{"formula": "orthorhombic GaRh3Y3", "sg": "Cmcm, No. 63", "xc": "r2SCAN meta-GGA", "V/N [Å³ per atom]": 20}
{"formula": "monoclinic PtSi3Zr", "sg": "P2/m, No. 10", "xc": "r2SCAN meta-GGA", "D(EF) [per eV per atom]": 0.24}
{"formula": "rhombohedral Ac3Na4NpS8", "sg": "R-3m, No. 166", "xc": "r2SCAN+rVV10", "me* (∥ ab) [mₑ]": 0.49, "effective electron mass in the c direction [mₑ]": 0.77}
{"formula": "tetragonal B4CaRh4", "sg": "P4_2/n, No. 86", "xc": "r2SCAN meta-GGA", "real relative permittivity (n² − k²) at 633 nm": 8.6, "imaginary part of the dielectric function at 633 nm": 20}
{"formula": "Fe2PtGe", "sg": "P4/mmm", "xc": "r2SCAN meta-GGA", "V/N [Å³ per atom]": 14}
{"formula": "monoclinic Co2Ge4Y3", "sg": "C2/m, No. 12", "xc": "r2SCAN meta-GGA", "theoretical Eg [eV]": 0.0}
{"formula": "NZP-type O24P6PbZr4", "xc": "r2SCAN meta-GGA", "energy above hull (E_hull) [meV/atom]": 0.0, "atomisation energy per atom [eV/atom]": 6.15, "mass per unit volume [g/cm3]": 3.65, "energy of formation including the spin-orbit interaction [eV/atom]": -2.882}
{"formula": "YAg2BiSe4", "sg": "P2/m", "xc": "r2SCAN shifted to the HSE06 gap", "theoretical E_onset − Eg [eV]": 0.89, "threshold energy for direct absorption of 10 per micrometer [eV]": 2.29, "direct optical absorption coefficient α at λ = 589 nm [per μm]": 3.6, "ideal PCE at 0.5 μm absorber thickness (direct transitions only) [%]": 11.6}
{"formula": "tetragonal MgMnTe2", "sg": "P-4m2, No. 115", "xc": "r2SCAN+rVV10", "K/μ": 3.25, "longitudinal sound velocity [km s⁻¹]": 3.64, "transverse wave speed cT [km s⁻¹]": 1.70, "average speed of sound [km s⁻¹]": 1.91, "Debye temperature TD [K]": 179, "minimum lattice contribution to the thermal conductivity [W/(m·K)]": 0.39}
{"formula": "tetragonal Pt4Sc5Sn", "sg": "P4/mmm, No. 123", "xc": "r2SCAN meta-GGA", "resistivity–mean free path product along the worst axis [×10⁻¹⁶ Ω m²]": 34.5}
{"formula": "cubic PtRh2S4", "sg": "Fd-3m, No. 227", "xc": "r2SCAN meta-GGA", "N_5d(EF) of Pt in states/(eV·Pt atom)": 0.84, "N_4d(EF) of Rh in states/(eV·Rh atom)": 0.49, "N_3p(EF) of S in states/(eV·S atom)": 0.41}
{"formula": "LaYTe3", "sg": "Pnma", "xc": "r2SCAN+rVV10", "hole effective mass along [100] [mₑ]": 0.50, "hole effective mass along b [mₑ]": 0.69, "c-axis hole effective mass [mₑ]": 1.0}